According to DFT-r2SCAN, an In atom (bonded to 5 O at 2.04 to 2.18 Å) in In-Ga-O in the amorphous phase (In:Ga at. ratio 2:1) (defect-free, melt-quenched sample 3) (remark: such values missed their lab check, which had only other elements; a learned potential made the glass) has a nuclear quadrupole interaction constant C_Q(¹¹⁵In) of 251 MHz and an EFG asymmetry parameter η of 0.32.

According to LAK on r2SCAN geometries, an In atom (bonded to 5 O; 3.21 Å from the defect) at an O vacancy holding two H (charge +2; as one H on metal and a hydroxyl; the missing O was bonded to 3 Ga; nearest metals Ga at 1.5 Å, Zn at 2.9 Å, Ga at 3.0 Å, Ga at 3.0 Å and Ga at 3.0 Å) in a-InGaZnO (In:Ga:Zn = 1:4:1) (remark: such values missed their lab check, which had only other elements; a learned potential made the glass; includes a lasting rearrangement of the glass; the sign means little, as η is near 1) has a nuclear quadrupole interaction constant C_Q(¹¹⁵In) of 242 MHz.

According to DFT-r2SCAN, an In atom (bonded to 5 O; to 6 O without the defect; 2.15 Å from the defect) at an O vacancy (charge 0; the missing O was bonded to 1 In, 1 Ga and 1 Zn; nearest metals Ga at 1.4 Å, Zn at 1.6 Å, In at 2.1 Å, Zn at 3.3 Å and Zn at 3.4 Å) in a-InGaZnO (In:Ga:Zn = 5:1:3) (remark: such values missed their lab check, which had only other elements; a learned potential made the glass) has a nuclear quadrupole interaction constant C_Q(¹¹⁵In) of 256 MHz and an EFG asymmetry parameter η of 0.70.

According to HSE06 on r2SCAN geometries, an In atom (bonded to 6 O at 2.15 to 2.48 Å) in In-Zn-O in the amorphous phase (In:Zn at. ratio 1:2) (defect-free, melt-quenched sample 5) (remark: such values missed their lab check, which had only other elements; a learned potential made the glass) has a nuclear quadrupole interaction constant C_Q(¹¹⁵In) of 266 MHz.

According to HSE06 on r2SCAN geometries, an In atom (bonded to 6 O at 2.11 to 2.19 Å) in In-Zn-O in the amorphous phase (In:Zn at. ratio 5:1) (defect-free, melt-quenched sample 5) (remark: such values missed their lab check, which had only other elements; a learned potential made the glass) has a nuclear quadrupole interaction constant C_Q(¹¹⁵In) of 105 MHz.

At the HSE06 on r2SCAN geometries level, an In atom (bonded to 5 O and 1 H; to 6 O without the defect; 2.14 Å from the defect) at an O vacancy holding one H (charge +1; as H on metal; the missing O was bonded to 1 In and 2 Ga; nearest metals Ga at 1.7 Å, Ga at 2.2 Å, In at 2.3 Å, In at 3.0 Å and Zn at 3.4 Å) in a-InGaZnO (In:Ga:Zn = 2:1:1) (remark: such values missed their lab check, which had only other elements; a learned potential made the glass) shows a nuclear quadrupole interaction constant C_Q(¹¹⁵In) of -227 MHz.

According to LAK on r2SCAN geometries, an In atom (with a share of the trapped electrons; neighbours O at 2.17, 2.29, 2.31 and 2.34 Å; nearest metal Ga at 2.60 Å; 3.25 Å from the defect) at interstitial H (charge -1; as a hydroxyl; nearest metals Ga at 2.4 Å, Ga at 2.5 Å, Ga at 2.6 Å, Ga at 2.6 Å and In at 2.8 Å) in In-Ga-O in the amorphous phase (In:Ga at. ratio 1:2) (remark: such values missed their lab check, which had only other elements; a learned potential made the glass; metals trap two of the electrons, and in HSE06 such forms are almost never as stable as charge +1; includes a lasting rearrangement of the glass) has a nuclear quadrupole interaction constant C_Q(¹¹⁵In) of -330 MHz and an EFG asymmetry parameter η of 0.80.

According to HSE06 on r2SCAN geometries, an In atom (neighbours O at 2.05, 2.08, 2.12, 2.18 and 2.21 Å; nearest metal In at 3.03 Å; 2.67 Å from the defect) at interstitial H (charge +1; as a hydroxyl; nearest metals In at 2.6 Å, In at 2.7 Å, In at 2.7 Å, Zn at 2.9 Å and Ga at 2.9 Å) in a-InGaZnO (In:Ga:Zn = 5:1:6) (remark: such values missed their lab check, which had only other elements; a learned potential made the glass; includes a lasting rearrangement of the glass) has a nuclear quadrupole interaction constant C_Q(¹¹⁵In) of -264 MHz and an EFG asymmetry parameter η of 0.36.

According to HSE06 on r2SCAN geometries, an In atom (neighbours O at 2.09, 2.09, 2.14, 2.18 and 2.21 Å; nearest metal Ga at 3.25 Å; 2.48 Å from the defect) at interstitial H (charge +1; as a hydroxyl; nearest metals Zn at 2.4 Å, In at 2.5 Å, Zn at 2.6 Å, Ga at 2.8 Å and Zn at 3.5 Å) in a-InGaZnO (In:Ga:Zn = 1:3:2) (remark: such values missed their lab check, which had only other elements; a learned potential made the glass) has a nuclear quadrupole interaction constant C_Q(¹¹⁵In) of 238 MHz and an EFG asymmetry parameter η of 0.07.

At the HSE06 on r2SCAN geometries level, an In atom (bonded to 5 O at 2.02 to 2.30 Å) in amorphous In-Zn oxide (In:Zn = 2:1) (defect-free, quenched sample 7) (remark: such values missed their lab check, which had only other elements; a learned potential made the glass) shows a nuclear quadrupole interaction constant C_Q(¹¹⁵In) of -225 MHz.

According to LAK on r2SCAN geometries, an In atom (with a share of the trapped electrons; neighbours O at 2.07, 2.16 and 2.23 Å; nearest metal Ga at 2.64 Å; 1.25 Å from the defect) at an O vacancy (charge 0; the missing O was bonded to 1 In, 1 Ga and 1 Zn; nearest metals In at 1.3 Å, Ga at 1.7 Å, Zn at 3.2 Å, In at 3.4 Å and Zn at 3.5 Å) in amorphous In-Ga-Zn oxide (In:Ga:Zn = 1:2:1) (remark: such values missed their lab check, which had only other elements; a learned potential made the glass; includes a lasting rearrangement of the glass) has a nuclear quadrupole interaction constant C_Q(¹¹⁵In) of -403 MHz and an EFG asymmetry parameter η of 0.73.

According to DFT-r2SCAN, an In atom (bonded to 6 O; 2.65 Å from the defect) at two interstitial H from a split H2 (charge 0; as one H on metal and a hydroxyl; the metals nearest to either H are In at 1.9 Å, In at 2.0 Å, In at 2.5 Å, In at 2.6 Å and In at 2.7 Å) in a-InGaZnO (In:Ga:Zn = 10:1:1) (remark: such values missed their lab check, which had only other elements; a learned potential made the glass) has a nuclear quadrupole interaction constant C_Q(¹¹⁵In) of -210 MHz and an EFG asymmetry parameter η of 0.66.